DFT results

[r2SCAN] amorphous InZnO_x (In/Zn = 1/5), Zn atom (with a share of the trapped electrons; neighbours O at 2.01, 2.01 and 2.04 Å; nearest metal Zn at 2.60 Å; 1.99 Å from the defect) at an O vacancy (charge 0; the missing O was bonded to 1 In and 3 Zn; nearest metals Zn at 1.7 Å, Zn at 1.9 Å, Zn at 2.0 Å, In at 2.6 Å and Zn at 3.1 Å) (remark: such values missed their lab check; a learned potential made the glass; it may ionize in a larger cell): quadrupole coupling C_Q of ⁶⁷Zn = 11.8 MHz, field-gradient asymmetry η = 0.38
[HSE06 on r²SCAN geometries] amorphous In-Ga-Zn-O (In:Ga:Zn = 1:4:1), Zn atom (bonded to 4 O; 2.64 Å from the defect) at an O vacancy holding one H (charge -1; as H on metal; the missing O was bonded to 2 Ga and 1 Zn; nearest metals Ga at 1.5 Å, Ga at 1.5 Å, Zn at 2.1 Å, Zn at 3.5 Å and Zn at 3.6 Å) (remark: such values missed their lab check; a learned potential made the glass; metals trap two of the electrons, and in HSE06 such forms are almost never as stable as charge +1): quadrupole coupling C_Q of ⁶⁷Zn = 40.2 MHz
[r2SCAN] amorphous In-Ga-Zn oxide (In:Ga:Zn = 1:1:4), Zn atom (bonded to 4 O; 3.89 Å from the defect) (the higher in coupling of 2 such) at an O vacancy with one H 4.2 Å away (charge -1; as H on metal; the missing O was bonded to 1 In and 3 Zn; the metals nearest to the vacant site are Ga at 1.5 Å, In at 1.8 Å, Zn at 2.5 Å, Zn at 2.6 Å and Zn at 3.3 Å) (remark: such values missed their lab check; a learned potential made the glass; metals trap two of the electrons, and in HSE06 such forms are almost never as stable as charge +1): quadrupole coupling C_Q of ⁶⁷Zn = -21.5 MHz, field-gradient asymmetry η = 0.66
[LAK on r²SCAN geometries] amorphous GaZnO_x (Ga/Zn = 1/2), Zn atom (bonded to 4 O; 3.73 Å from the defect) at an O vacancy with one H 3.9 Å away (charge -1; as H on metal; the missing O was bonded to 1 Ga and 3 Zn; the metals nearest to the vacant site are Zn at 1.5 Å, Zn at 1.6 Å, Zn at 1.8 Å, Zn at 2.0 Å and Zn at 3.3 Å) (remark: such values missed their lab check; a learned potential made the glass; metals trap two of the electrons, and in HSE06 such forms are almost never as stable as charge +1): quadrupole coupling C_Q of ⁶⁷Zn = 12.2 MHz
[r2SCAN] amorphous InGaZnO4 of low density (4.75 g/cm³), Zn atom (neighbours O at 1.88, 1.89 and 1.92 Å; nearest metal Ga at 3.04 Å; 2.85 Å from the defect) at an O vacancy (charge +2; the missing O was bonded to 1 In and 3 Zn; nearest metals Zn at 2.0 Å, Zn at 2.5 Å, In at 2.5 Å, Zn at 2.9 Å and Zn at 3.2 Å) (remark: such values missed their lab check; a learned potential made the glass): quadrupole coupling C_Q of ⁶⁷Zn = 53.7 MHz, field-gradient asymmetry η = 0.19
[HSE06 on r²SCAN geometries] amorphous In-Ga-Zn-O (In:Ga:Zn = 1:3:6), Zn atom (bonded to 4 O; 3.61 Å from the defect) at an O vacancy with one H 2.4 Å away (charge -1; as H on metal; the missing O was bonded to 2 In, 1 Ga and 1 Zn; the metals nearest to the vacant site are In at 1.7 Å, Ga at 1.9 Å, Zn at 2.3 Å, In at 2.6 Å and Zn at 3.4 Å) (remark: such values missed their lab check; a learned potential made the glass; it may ionize in a larger cell; metals trap two of the electrons, and in HSE06 such forms are almost never as stable as charge +1): quadrupole coupling C_Q of ⁶⁷Zn = -27.5 MHz
[r2SCAN] amorphous In-Ga-Zn-O (In:Ga:Zn = 2:1:2), Zn atom (bonded to 4 O; 4.00 Å from the defect) at interstitial H (charge -1; as H on metal; nearest metals Zn at 1.6 Å, In at 1.9 Å, Ga at 3.4 Å, Zn at 3.5 Å and Zn at 3.5 Å) (remark: such values missed their lab check; a learned potential made the glass; usually not the lowest form at this charge): quadrupole coupling C_Q of ⁶⁷Zn = -17.1 MHz, field-gradient asymmetry η = 0.81
[HSE06 on r²SCAN geometries] amorphous In-Ga-Zn-O (In:Ga:Zn = 3:1:1), Zn atom (bonded to 5 O; to 4 O without the defect; 3.70 Å from the defect) at an O vacancy holding one H (charge -1; as H on metal; the missing O was bonded to 3 In and 1 Ga; nearest metals Ga at 1.6 Å, In at 1.8 Å, In at 2.3 Å, In at 2.7 Å and In at 3.4 Å) (remark: such values missed their lab check; a learned potential made the glass; metals trap two of the electrons, and in HSE06 such forms are almost never as stable as charge +1): quadrupole coupling C_Q of ⁶⁷Zn = 31.6 MHz
[r2SCAN] amorphous InZnO_x (In/Zn = 2/1), Zn atom (bonded to 4 O at 1.94 to 2.04 Å), melt-quench model no. 4, without defects (remark: such values missed their lab check; a learned potential made the glass): quadrupole coupling C_Q of ⁶⁷Zn = 22.7 MHz, field-gradient asymmetry η = 0.55
[r2SCAN] amorphous In-Ga-Zn-O (In:Ga:Zn = 1:1:2), Zn atom (bonded to 5 O; to 4 O without the defect; 2.62 Å from the defect) at interstitial H (charge -1; as a hydroxyl; nearest metals Zn at 2.5 Å, Zn at 2.6 Å, Zn at 2.6 Å, Zn at 2.6 Å and In at 2.7 Å) (remark: such values missed their lab check; a learned potential made the glass; it may ionize in a larger cell; metals trap two of the electrons, and in HSE06 such forms are almost never as stable as charge +1; includes a lasting rearrangement of the glass): quadrupole coupling C_Q of ⁶⁷Zn = 16.2 MHz, field-gradient asymmetry η = 0.30
[HSE06 on r²SCAN geometries] amorphous InZnO_x (In/Zn = 1/2), Zn atom (bonded to 4 O; 3.46 Å from the defect) at an O vacancy (charge +2; the missing O was bonded to 4 Zn; nearest metals Zn at 2.0 Å, Zn at 2.1 Å, Zn at 2.3 Å, Zn at 2.5 Å and Zn at 3.5 Å) (remark: such values missed their lab check; a learned potential made the glass; includes a lasting rearrangement of the glass): quadrupole coupling C_Q of ⁶⁷Zn = -24.4 MHz
[r2SCAN] amorphous GaZnO_x (Ga/Zn = 1/5), Zn atom (bonded to 4 O at 1.95 to 2.05 Å), melt-quench model no. 6, without defects (remark: such values missed their lab check; a learned potential made the glass): quadrupole coupling C_Q of ⁶⁷Zn = -18.4 MHz, field-gradient asymmetry η = 0.46
[LAK on r²SCAN geometries] amorphous InZnO_x (In/Zn = 5/1), Zn atom (bonded to 4 O; 3.41 Å from the defect) at an O vacancy with one H 3.4 Å away (charge -1; as H on metal; the missing O was bonded to 3 In and 1 Zn; the metals nearest to the vacant site are In at 1.7 Å, In at 2.0 Å, In at 2.4 Å, In at 2.5 Å and Zn at 3.7 Å) (remark: such values missed their lab check; a learned potential made the glass; the structure isn't a minimum in HSE06; it may ionize in a larger cell; metals trap two of the electrons, and in HSE06 such forms are almost never as stable as charge +1): quadrupole coupling C_Q of ⁶⁷Zn = 23.1 MHz
[LAK on r²SCAN geometries] amorphous InZnO_x (In/Zn = 1/3), Zn atom (bonded to 4 O; 2.33 Å from the defect) at interstitial H (charge +1; as a hydroxyl; nearest metals Zn at 2.3 Å, Zn at 2.5 Å, Zn at 2.5 Å, Zn at 2.5 Å and In at 2.6 Å) (remark: such values missed their lab check; a learned potential made the glass): quadrupole coupling C_Q of ⁶⁷Zn = 19.2 MHz
[r2SCAN] amorphous In-Ga-Zn oxide (In:Ga:Zn = 2:1:3), Zn atom (bonded to 5 O at 1.99 to 2.22 Å), defect-free, quenched sample 3 (remark: such values missed their lab check; a learned potential made the glass): quadrupole coupling C_Q of ⁶⁷Zn = 10.0 MHz, field-gradient asymmetry η = 0.52
[HSE06 on r²SCAN geometries] amorphous Ga-Zn oxide (Ga:Zn = 1:1), Zn atom (bonded to 4 O at 1.94 to 2.02 Å), defect-free, quenched sample 8 (remark: such values missed their lab check; a learned potential made the glass): quadrupole coupling C_Q of ⁶⁷Zn = -13.5 MHz
[HSE06 on r²SCAN geometries] amorphous GaZnO_x (Ga/Zn = 2/1), Zn atom (bonded to 4 O; 3.83 Å from the defect) at interstitial H (charge +1; as a hydroxyl; nearest metals Ga at 2.4 Å, Zn at 2.5 Å, Zn at 2.6 Å, Ga at 2.8 Å and Ga at 3.1 Å) (remark: such values missed their lab check; a learned potential made the glass): quadrupole coupling C_Q of ⁶⁷Zn = -15.2 MHz
[r2SCAN] amorphous InZnO_x (In/Zn = 1/1), Zn atom (bonded to 4 O; 3.58 Å from the defect) at an O vacancy (charge +2; the missing O was bonded to 2 In and 2 Zn; nearest metals In at 2.1 Å, In at 2.2 Å, Zn at 2.4 Å, Zn at 2.7 Å and Zn at 3.3 Å) (remark: such values missed their lab check; a learned potential made the glass): quadrupole coupling C_Q of ⁶⁷Zn = 24.6 MHz, field-gradient asymmetry η = 0.27
[LAK on r²SCAN geometries] amorphous In-Ga-Zn-O (In:Ga:Zn = 3:1:2), Zn atom (bonded to 4 O; 3.98 Å from the defect) at interstitial H (charge -1; as a hydroxyl; nearest metals Zn at 2.6 Å, In at 2.8 Å, Ga at 2.8 Å, In at 2.8 Å and Zn at 2.9 Å) (remark: such values missed their lab check; a learned potential made the glass; it may ionize in a larger cell; metals trap two of the electrons, and in HSE06 such forms are almost never as stable as charge +1): quadrupole coupling C_Q of ⁶⁷Zn = 19.9 MHz
[LAK on r²SCAN geometries] amorphous In-Ga-Zn oxide (In:Ga:Zn = 1:2:1), Zn atom (bonded to 3 O and 1 H; to 4 O without the defect; 1.77 Å from the defect) at interstitial H (charge -1; as H on metal; nearest metals Zn at 1.6 Å, Zn at 1.8 Å, Zn at 2.9 Å, In at 3.3 Å and Ga at 3.5 Å) (remark: such values missed their lab check; a learned potential made the glass; usually not the lowest form at this charge; includes a lasting rearrangement of the glass): quadrupole coupling C_Q of ⁶⁷Zn = 20.2 MHz